First-principles data

(0001) face of ruthenium with one fluorine atom incorporated substitutionally in its first atomic layer, F relaxes off the site; rev-vdW-DF2; signed vertical distance of F above the clean slab's top atoms 1.39 Å; F displacement from the ideal lattice site 2.15 Å; closest fluorine–ruthenium contact distance 2.10 Å; net charge on fluorine (Bader partitioning) -0.63 e; maximum atomic displacement d_max in the host 0.08 Å
F substituting for one Ta atom at a depth of 1.2 Å in Si-terminated TaSi2(10-12), F relaxes off the site; rev-vdW-DF2 (remark: metastable, as the impurity lies over 1 eV lower away from the site); signed vertical distance of F above the clean slab's top atoms 0.44 Å; F displacement from the ideal lattice site 2.27 Å; closest fluorine–silicon contact distance 1.82 Å; closest fluorine–tantalum contact distance 2.23 Å; net charge on fluorine (Bader partitioning) -0.85 e; maximum atomic displacement d_max in the host 0.98 Å
F substituting for one Si atom at a depth of 2.1 Å in Sc-terminated ScSi(010), axes c < a < b, F relaxes off the site; rev-vdW-DF2; signed vertical distance of F above the clean slab's top atoms -2.89 Å; F displacement from the ideal lattice site 0.96 Å; closest fluorine–scandium contact distance 2.06 Å; net charge on fluorine (Bader partitioning) -0.87 e; maximum atomic displacement d_max in the host 0.15 Å
substitutional F on the Ti site 4.2 Å below the Si-terminated C49-TiSi2(021) surface, axes a < c < b, F relaxes off the site; rev-vdW-DF2 (remark: the real surface would probably be partly covered by its own adatoms); signed vertical distance of F above the clean slab's top atoms -4.32 Å; F displacement from the ideal lattice site 1.14 Å; closest fluorine–silicon contact distance 1.86 Å; net charge on fluorine (Bader partitioning) -0.96 e; maximum atomic displacement d_max in the host 0.28 Å
F in place of one Si atom 0.6 Å below the Si-terminated hexagonal MoSi2(10-11) surface, F relaxes off the site; rev-vdW-DF2 (remark: metastable, as a structure with a displaced host atom lies over 1 eV lower); signed vertical distance of F above the clean slab's top atoms -0.08 Å; F displacement from the ideal lattice site 1.47 Å; closest fluorine–molybdenum contact distance 2.11 Å; net charge on fluorine (Bader partitioning) -0.70 e; maximum atomic displacement d_max in the host 0.20 Å
one F-for-Si substitution 0.5 Å deep in tetragonal WSi2(112) with Si termination, F relaxes off the site; rev-vdW-DF2 (remark: a whole plane shifted sideways, so it may depend on the slab's size; metastable, as the impurity lies lower away from the site); signed vertical distance of F above the clean slab's top atoms 0.61 Å; F displacement from the ideal lattice site 1.90 Å; closest fluorine–silicon contact distance 1.74 Å; net charge on fluorine (Bader partitioning) -0.84 e; maximum atomic displacement d_max in the host 0.38 Å
F substituting for one Ru atom at a depth of 0.2 Å in Ru/Si-terminated RuSi(110) (CsCl structure), F relaxes off the site; rev-vdW-DF2; signed vertical distance of F above the clean slab's top atoms 1.19 Å; F displacement from the ideal lattice site 2.29 Å; closest fluorine–silicon contact distance 1.67 Å; net charge on fluorine (Bader partitioning) -0.85 e; maximum atomic displacement d_max in the host 0.20 Å
Al/Co-terminated CoAl(110) with one outermost Al atom replaced by F, F relaxes off the site; rev-vdW-DF2; signed vertical distance of F above the clean slab's top atoms 1.23 Å; F displacement from the ideal lattice site 2.22 Å; closest fluorine–aluminum contact distance 1.79 Å; closest fluorine–cobalt contact distance 2.02 Å; net charge on fluorine (Bader partitioning) -0.82 e; maximum atomic displacement d_max in the host 0.12 Å
single fluorine atom substituted into the tungsten lattice 1.5 Å beneath the (100) face, F relaxes off the site; rev-vdW-DF2 (remark: metastable, as a structure with a displaced host atom lies over 1 eV lower); signed vertical distance of F above the clean slab's top atoms -2.60 Å; F displacement from the ideal lattice site 1.13 Å; closest fluorine–tungsten contact distance 2.16 Å; net charge on fluorine (Bader partitioning) -0.80 e; maximum atomic displacement d_max in the host 0.74 Å
one fluorine atom incorporated on the nickel sublattice of NiSi at 0.5 Å below the Ni/Si-terminated (111) face, axes b < a < c, F relaxes off the site; rev-vdW-DF2 (remark: a host atom moved far off its site; metastable, as the impurity lies lower away from the site); signed vertical distance of F above the clean slab's top atoms 0.46 Å; F displacement from the ideal lattice site 1.74 Å; closest fluorine–silicon contact distance 1.64 Å; net charge on fluorine (Bader partitioning) -0.87 e; maximum atomic displacement d_max in the host 1.25 Å
F* on Al(111), 2.0 F atoms/nm², most stable site; rev-vdW-DF2 (remark: has an imaginary mode, so a lower structure may lie near); signed vertical distance of F above the clean slab's top atoms 2.37 Å; closest fluorine–aluminum contact distance 1.70 Å; net charge on fluorine (Bader partitioning) -0.87 e
Rh(111) with F at the transition state for inward diffusion, 1.8 F atoms/nm², between its most stable site on the surface and that 2.15 to 4.3 Å deep; rev-vdW-DF2 (remark: the saddle leads to a state with a displaced host atom); signed vertical distance of F above the clean slab's top atoms -1.39 Å; closest fluorine–rhodium contact distance 1.94 Å; net charge on fluorine (Bader partitioning) -0.64 e
F in place of one N atom in the top plane of the TiN(100) surface, F relaxes off the site; rev-vdW-DF2; signed vertical distance of F above the clean slab's top atoms 1.21 Å; F displacement from the ideal lattice site 1.44 Å; closest fluorine–titanium contact distance 2.14 Å; closest fluorine–nitrogen contact distance 2.60 Å; net charge on fluorine (Bader partitioning) -0.81 e; maximum atomic displacement d_max in the host 0.16 Å
F in place of one Mo atom 4.1 Å below the Si-terminated Mo3Si(110) surface; rev-vdW-DF2; signed vertical distance of F above the clean slab's top atoms -4.12 Å; F displacement from the ideal lattice site 0.09 Å; closest fluorine–molybdenum contact distance 2.16 Å; net charge on fluorine (Bader partitioning) -0.80 e; maximum atomic displacement d_max in the host 0.38 Å
single fluorine atom substituted into the iridium lattice 1.8 Å beneath the (100) face; rev-vdW-DF2 (remark: the real surface reconstructs, unlike this one); signed vertical distance of F above the clean slab's top atoms -2.36 Å; F displacement from the ideal lattice site 0.58 Å; closest fluorine–iridium contact distance 2.31 Å; net charge on fluorine (Bader partitioning) -0.63 e; maximum atomic displacement d_max in the host 0.12 Å
atomic F on the stepped Mo(321) surface, the most weakly bound atom of an adsorbed layer of 5.4 F atoms/nm² (3 per cell), with the others left on the surface, most stable site; rev-vdW-DF2; signed vertical distance of F above the clean slab's top atoms 1.70 Å; closest fluorine–molybdenum contact distance 2.07 Å; distance between F and its nearest F neighbour in the adsorbed layer 2.73 Å; net charge on fluorine (Bader partitioning) -0.66 e
transition state for F diffusion into Si-terminated CoSi2(111), 2.0 F atoms/nm², between its most stable site on the surface and that up to 2.58 Å deep; rev-vdW-DF2 (remark: the saddle leads to a state with a displaced host atom); signed vertical distance of F above the clean slab's top atoms -1.08 Å; closest fluorine–silicon contact distance 1.89 Å; closest fluorine–cobalt contact distance 2.03 Å; net charge on fluorine (Bader partitioning) -0.83 e
F in place of one Cu atom 2.5 Å below the Cu(110) surface; rev-vdW-DF2; signed vertical distance of F above the clean slab's top atoms -2.82 Å; F displacement from the ideal lattice site 0.35 Å; closest fluorine–copper contact distance 2.24 Å; net charge on fluorine (Bader partitioning) -0.73 e; maximum atomic displacement d_max in the host 0.07 Å
atomic fluorine adsorbed on the Al–Ni-terminated (110) surface of NiAl, 1.4 F atoms/nm², most stable site; rev-vdW-DF2 (remark: has an imaginary mode, so a lower structure may lie near); signed vertical distance of F above the clean slab's top atoms 1.94 Å; closest fluorine–aluminum contact distance 1.70 Å; net charge on fluorine (Bader partitioning) -0.86 e
substitutional F at a lattice site 4.0 Å below the ferromagnetic Ni(111) surface; rev-vdW-DF2; signed vertical distance of F above the clean slab's top atoms -4.28 Å; F displacement from the ideal lattice site 0.27 Å; closest fluorine–nickel contact distance 2.29 Å; net charge on fluorine (Bader partitioning) -0.71 e; change in the slab's magnetic moment 0.1 μB; maximum atomic displacement d_max in the host 0.04 Å